[r²SCAN] monoclinic Ca₃Pd₄In₂ (C2/m): V_zz at the In nucleus = 19.0 ×10²¹ V/m², EFG asymmetry parameter η at the In site = 0.11, In NQCC (absolute value) = 354 MHz, highest In NQR frequency = 59.0 MHz
[r²SCAN] tetragonal ScCuAg (P4/nmm): V_zz at the Sc nucleus = 0.83 ×10²¹ V/m², EFG asymmetry parameter η at the Sc site = 0.00, Sc NQCC (absolute value) = 4.42 MHz, highest Sc NQR frequency = 0.948 MHz, V_zz at the Cu nucleus = -0.69 ×10²¹ V/m², EFG asymmetry parameter η at the Cu site = 0.00
[r²SCAN] orthorhombic VRhSi (Pnma): V_zz at the V nucleus = 1.97 ×10²¹ V/m², EFG asymmetry parameter η at the V site = 0.68, V NQCC (absolute value) = 2.48 MHz, highest V NQR frequency = 0.506 MHz, V_zz at the Rh nucleus = 0.50 ×10²¹ V/m², EFG asymmetry parameter η at the Rh site = 0.01
[r²SCAN] tetragonal SrRh₄Sb₂ (P4₂/mnm): V_zz at the Sb nucleus = 5.27 ×10²¹ V/m², EFG asymmetry parameter η at the Sb site = 0.67, Sb NQCC (absolute value) = 69.2 MHz, highest Sb NQR frequency = 19.4 MHz